1. layered hexagonal (held flat) AlN with Mg on 8.33% of the cation sites and Si on 8.33% of the cation sites, clamped to the wurtzite phase's (0001) plane at +1% biaxial strain, one quasi-random Al40Mg4Si4N48 cell: LDA (remark: not checked against measurements) a-axis lattice constant 3.125 Å, cell parameter c 4.303 Å
2. the gas-phase oxidative addition NiCl2 + SiHCl3 → NiH(SiCl3)Cl2: ωB97X-D3(BJ) (remark: a species has a lower, rearranged form; a species has a lower isomer; a species is a high-lying quintet, not what would really form) Si–H distance in the product (broken bond) 3.70 Å, Mayer bond order of the broken Si-H bond in the product 0.00, newly formed Ni–Si bond distance in the product 2.82 Å, Mayer's bond order for the new nickel-silicon bond in the reaction product 0.28, newly formed Ni–H bond distance in the product 1.68 Å, Mayer's bond order for the new nickel-hydrogen bond in the reaction product 0.57
3. tetragonal Ta [P4₂/mnm], He in an interstitial position (Heᵢ), a further low-energy defect structure, 4 Ta adjacent to the He atom, which lies 1.83 Å from the closest ideal Ta site: RPBE on rescaled r2SCAN geometries (remark: not checked against measurements) relative energy E_rel with respect to the site most favoured by r2SCAN (He with 4 neighbouring Ta, no zero-point correction) -0.01 eV
4. Te-substituted AlAs (F-43m, 1.56% Te occupancy on the As site, 3.4×10²⁰ cm⁻³), neutral dopants arranged periodically, fixed undoped r2SCAN cell, without spin-orbit interaction: HSE06 on r2SCAN geometries (remark: this method missed its lab check) optical mass for the same number of electrons added to the frozen bands of the undoped host 0.366 mₑ, unscreened plasma energy Ep for an equal density of conduction electrons in the frozen band structure of the undoped crystal 1.13 eV
5. bcc Mo Σ5 (001) twist grain boundary containing Bi, areal solute density 1/0.99 nm⁻²: PBEsol (remark: only its sign in r2SCAN was checked against measurements) Rice-Wang embrittlement energy per solute atom, signed negative for embrittlers and positive for cohesion enhancers, solute not redistributed after cleavage -2.38 eV
6. glassy MgSiO₃, one Kr atom, site of lowest insertion energy in one supercell, nearest atom of the unperturbed glass 2.61 Å from its center, tightest contact Kr–Mg 2.64 Å: r2SCAN on r2SCAN+rVV10 geometries (remark: not checked against measurements; a learned potential made the glass; bonds of the glass change) ΔE_sol (free gas → dissolved state, negative if exothermic) 0.98 eV
7. zircon (ZrSiO₄), Zr vacancy defect (Vac_Zr), charge -1, spin 1/2, about C1 symmetry, nucleus: Si with 4 O at 1.61 to 1.70 Å, 1.7 Å from the atom with the most spin: r2SCAN on HSE06 geometries (remark: this charge is never the stable one; the state is in doubt) N↑ − N↓ in the atom's Voronoi cell -0.008 electrons
8. substrate-free ZrO₂ film with a thickness of 6 cation layers, cut parallel to the (111) plane of the polar Pca21 crystal, polar axis c, with 1 × (OH⁻ added on the positive face and H⁺ added on the negative face), doped with 2 N for O and 1 O vacancy per 46 Å² cell, dopants in the outermost cation layer at the polarization's negative face: one-shot HSE06 on r2SCAN+rVV10 orbitals and geometries (remark: the same calculation in r2SCAN+rVV10 missed its lab check; includes a lasting rearrangement of the host; the doped film is only metastable with the dopants in the middle) energy of segregation from the center of the slab (negative if exothermic) -0.621 eV per N
9. Al(CH₃)₂Cl* on Rh(100): rev-vdW-DF2 (remark: some starts fell apart, so it may be short-lived) zero-point energy change on adsorption (ΔZPE) 0 eV, net QTAIM charge on the adsorbate 0.61 e, work function shift on adsorption at 1 adsorbate per 1.16 nm² -0.50 eV, wavenumber of the stiffest harmonic adsorbate mode 3022 1/cm
10. clean Ir(111), ordered monolayer of the carboxylic acid C12H22O2 (R-COOH → RCOO* + ½ H2, R = undec-10-enyl), 1-molecule cell, 5.24 molecules/nm²: BEEF-vdW on rev-vdW-DF2 geometries (remark: not checked against measurements) bare-substrate work function 5.72 eV
11. reactant complex of the gas-phase ligand exchange TiCpCl3 + Al(CH3)3 → Ti(CH3)Cl3 + Al(CH3)2Cp, multiplicity = 1: ωB97X-D3(BJ) r_Ti–C (bond cleaved in the reaction) 2.31 Å, Mayer bond order of the Ti–C bond broken in the reaction 2.24, r_Al–C (bond cleaved in the reaction) 1.97 Å, Mayer bond order of the Al–C bond broken in the reaction 1.05, Ti-C bond distance (bond that forms during the reaction) 4.14 Å, Ti–C Mayer BO (bond made in the reaction) 0.00
12. near-interface O interstitial at HfO₂ on GaN(0001), 0.3 Å into the GaN from interface 1, the Ga face, (0001), of GaN against HfO2, bonded to 1 Ga + 1 N at charge 0, bonded to 1 Ga + 2 Hf at charge -2: HSE06 (remark: one site in one model; a metastable level; the defect moves or rebonds away from this site; its depth differs with its charge; this method missed its lab check) trap energy ET − EV for the -1/-2 transition, with respect to the a-HfO₂ valence band 1.58 eV, E_CBM(a-HfO₂) − ε(-1/-2) 3.97 eV
13. Hf on the Ti site at the 180° ferroelectric domain wall on the (100) plane in tetragonal PbTiO₃, coherently strained on SrTiO₃, defect in the 0 charge state at (0.5, 0.5, 0.5) of the non-polar reference cell, areal defect density on the wall 1/65 Å⁻², flat-wall migration: PBEsol on r2SCAN+rVV10 geometries (remark: not checked against measurements) migration barrier for the domain-wall step through the defect, easier direction 0.237 eV
14. amorphous In2O3, O atom (bonded to 3 In; 2.55 Å from the defect) at interstitial H (charge -1; as H on metal; nearest metals In at 1.9 Å, In at 2.0 Å, In at 2.9 Å, In at 3.3 Å and In at 3.4 Å): LAK on r2SCAN geometries (remark: such values missed their lab check; a learned potential made the glass; the structure isn't a minimum in HSE06; usually not the lowest form at this charge) nuclear quadrupole coupling constant C_Q of ¹⁷O 4.08 MHz
15. hexagonal Ru [P6₃/mmc], interstitial carbon atom paired with a substitutional sulfur atom on the ruthenium site, supercell of 96 sites, d_pair = 3.68 Å, no host neighbors in common, CN(C–Ru) = 6: PBEsol on rescaled r2SCAN geometries (remark: not checked against measurements; the interaction reaches far, so further shells and periodic images may matter) E_bind (> 0 attractive, < 0 repulsive) 0.191 eV
16. non-crystalline Ga₂O₃, O atom (bonded to 2 Ga; 3.79 Å from the defect) at interstitial H (charge +1; as a hydroxyl; nearest metals Ga at 2.4 Å, Ga at 2.7 Å, Ga at 3.1 Å, Ga at 3.3 Å and Ga at 3.3 Å): r²SCAN (remark: not checked against measurements; a learned potential made the glass; without the cell's charged background, about 0.2 eV higher per unit of positive charge; with the core hole its sign may differ) O 1s binding energy shift in the initial-state approximation, relative to the O mean in the pristine film -1.02 eV, change in the atom's initial-state O 1s binding energy on introducing the defect 0.06 eV